{"compound": "S1 Se1 W1", "space_group": "Pm", "system": "nanosheet, 4L", "method": "HISS", "remark": "doubtful", "electron affinity [eV]": 3.91}
{"compound": "Ge2 Ni2 Pd1 Pt1", "space_group": "P4mm", "system": "Si at the Ge position (next to 4 Ni, 1 Pd and 4 Pt), 1/8 substitution", "method": "TM", "remark": "doubtful: it includes the strain energy of another functional's geometry", "ΔE_sub [eV]": -0.74}